Computed values

compound & space group & case & functional & remark & energy relative to the R3 order [meV/atom] \\
\hline
GaAl3O6 & R32, rhombohedral & R32 site ordering, fraction of unlike pairs = 38% & PBE+D3 & doubtful: it includes the strain energy of another functional's geometry & 2.326 \\
Li2SbAsO6 & R-3, rhombohedral & R-3 site ordering, fraction of unlike pairs = 0% & hybrid DFT (HSE06) & doubtful: it includes the strain energy of another functional's geometry & 29.20 \\
InGa3O6 & R32, rhombohedral & - & GFN1-xTB (tight binding) & - & 10.81 \\
Ga3AlO6 & R-3, rhombohedral & - & GFN1-xTB (tight binding) & - & 6.951 \\
Ga3ScO6 & R-3, rhombohedral & R-3 site ordering, fraction of unlike pairs = 50% & GFN1-xTB (tight binding) & - & 15.96 \\
BiInGa2O6 & R-3, rhombohedral & R-3 site ordering, fraction of unlike pairs = 100% & DFT (r2SCAN) & doubtful: it includes the strain energy of another functional's geometry & 8.358 \\
Sc3GaO6 & R-3, rhombohedral & - & DFT (r2SCAN) & doubtful: it includes the strain energy of another functional's geometry & -4.165 \\
ScAl3O6 & R32, rhombohedral & R32 site ordering, fraction of unlike pairs = 38% & DFT (PBE) & doubtful: it includes the strain energy of another functional's geometry & 4.101 \\
Mg2TiSiO6 & R-3, rhombohedral & R-3 site ordering, fraction of unlike pairs = 100% & DFT-LDA & doubtful: it includes the strain energy of another functional's geometry & 9.546 \\
Sc2InGaO6 & R-3 & R-3 order with 100% unlike pairs & DFT-LDA & - & 9.621 \\
KLiNb2O6 & R3m & R3m order with 40% unlike pairs & DFT (r2SCAN) & - & 333.4 \\